Simulation summary

We ran PBEsol on orthorhombic ordered AlP0.8As0.2 [Imm2, #44] and found that its longitudinal speed of sound in a polycrystal is 7.351 km/s, its transverse speed of sound in a polycrystal is 4.097 km/s and its elastic Debye temperature is 492.8 K. When K2SnNbO6 [Fm-3m] is calculated with PET-OMAD-S (machine-learned potential) (remark: without LO-TO splitting), the top optical phonon is 809 cm-1. We ran r2SCAN on SnPb5Si2 [Amm2] and found that its volume is 35 Å³/atom. We ran optB88-vdW on monoclinic CdSbCl [P2_1/m, #11] (remark: without LO-TO splitting) and found that its top optical phonon is 194 cm-1.